Calculated properties

## ordered Ta₀.₅Nb₀.₅B₂ (space group P6/mmm), 1 + 1 superlattice
HSE06 results
elastic constant C44: 235.2 GPa
Poisson's ratio (Hill average): 0.209
longitudinal speed of sound in a polycrystal: 8.027 km/s
transverse speed of sound in a polycrystal: 4.870 km/s
elastic Debye temperature: 767.7 K

## PdAgAuSe (palladium silver gold selenide) (space group Amm2), 1 + 1 superlattice
LDA results
density of states within about 0.4 eV of the Fermi level: 0.321 states/eV per atom